Calculated properties

At the SCAN level, C12H12S4 [P21/c] (at 8 GPa) shows a calculated VBM–CBM gap of 1.0 eV. At the HSEsol level, trigonal Ag3 Al2 Pd1 Zr2 [P3m1] shows a calculated VBM–CBM gap of 0.0 eV. At the HSE06@PBE level, tetragonal C1 Li2 N2 [I4/mmm] shows a calculated VBM–CBM gap of 4.8 eV. At the GGA-PBEsol level, orthorhombic Ni2 Sc2 Zn1 [Immm] shows a calculated VBM–CBM gap of 0.0 eV. At the r²SCAN level, Al6N3As2Sb [Cm] (on the lattice of Ga6N3As2Sb) shows a calculated VBM–CBM gap of 0.0 eV. At the GGA-PBEsol level, rhombohedral Al2 Li1 O6 Ta1 [R-3] shows a calculated VBM–CBM gap of 4.3 eV. According to HSE, trigonal Ag1 Au1 Pd2 Sn4 [P-3m1] (ε_[0001] = +1%, uniaxial) has a calculated VBM–CBM gap of 0.0 eV. According to HISS, NiWO4 [P2/c] (remark: not the ground state) has a calculated VBM–CBM gap of 4.5 eV. Experimentally, it has a band gap of 2.97 eV (wolframite). According to WC, tetragonal Mo1 Pd1 Ti2 [P4/mmm] has a calculated VBM–CBM gap of 0.0 eV. According to HSE06+D3(BJ), triclinic CH7Ga3O [P-1] (under biaxial strain of -1.2% in the (010) plane) has a calculated VBM–CBM gap of 3.6 eV. According to LAK, trigonal Ge1 Sb4 Se7 [P-3m1] (at 8 GPa) has a calculated VBM–CBM gap of 0.0 eV. According to HSE, trigonal Al1 As2 In2 P1 [P3m1] (at 3 GPa) has a calculated VBM–CBM gap of 1.4 eV. According to HSE06+D3(BJ), monoclinic C4H7I2NS2 [Cc] has a calculated VBM–CBM gap of 3.3 eV. At the PBEsol+DMFT level, tetragonal As1 Co2 Ga1 Nb2 [I-42d] (keeping the Nb2Co2GaSb lattice) shows a calculated VBM–CBM gap of 0.7 eV. At the HSE level, Al5GaPN2Sb3 [Cm] shows a calculated VBM–CBM gap of 0.0 eV. At the GGA-PBEsol level, Ir2HgGa [P42/mmc] shows a calculated VBM–CBM gap of 0.0 eV. According to HSE, PbSi3 [Pmmn] (on the lattice of SnSi3) (remark: doubtful) has a calculated VBM–CBM gap of 0.3 eV. At the HISS+SOC level, triclinic Al1 As1 S1 Se3 [P1] shows a calculated VBM–CBM gap of 2.4 eV. According to GGA-PBEsol, tetragonal Co1 Fe1 Ga1 Ru1 [P4/nmm] has a calculated VBM–CBM gap of 0.0 eV. According to r²SCAN, cubic Ba3 Ga1 O1 [Pm-3m] has a calculated VBM–CBM gap of 0.0 eV. According to OFR2, cubic Pd1 Pt7 [Fm-3m] has a calculated VBM–CBM gap of 0.0 eV. At the r²SCAN level, triclinic Nb3 Ta10 [P-1] (at 6 GPa) shows a calculated VBM–CBM gap of 0.0 eV. According to OFR2, InAl3N3Sb [Cm] has a calculated VBM–CBM gap of 0.0 eV. According to GGA-PBEsol, monoclinic ordered Ba0.5Sr1.5YO3 [C2] has a calculated VBM–CBM gap of 0.0 eV. According to LDA, monoclinic C14H8O2 [P21/c] has a calculated VBM–CBM gap of 2.7 eV. According to LDA, monoclinic S1 Se5 Si5 [Cm] has a calculated VBM–CBM gap of 0.0 eV. According to HSE, orthorhombic Ag2 Au9 Cu1 [Cmmm] (at 16 GPa) has a calculated VBM–CBM gap of 0.0 eV. At the N12-SX level, tetragonal Al2 Mg6 Sr1 [P4/mmm] ((001) plane strained biaxially by +1.5%, remaining dimensions unchanged) shows a calculated VBM–CBM gap of 0.0 eV. At the GGA-PBEsol level, cubic Cr1 Fe3 [Pm-3m] (remark: doubtful) shows a calculated VBM–CBM gap of 0.0 eV. According to DD-r2SCANH, hexagonal ordered Ga0.5Al0.5Se [P-6m2] (under biaxial strain of -2% in the (0001) plane) has a calculated VBM–CBM gap of 2.4 eV. According to HSE, trigonal Ag1 Ba1 Co1 Na1 O8 V2 [P3m1] has a calculated VBM–CBM gap of 0.0 eV. According to PBEsol+D3(BJ), Mg3CdF8 [Cmmm] (+3% biaxial strain in the (100) plane) has a calculated VBM–CBM gap of 4.7 eV.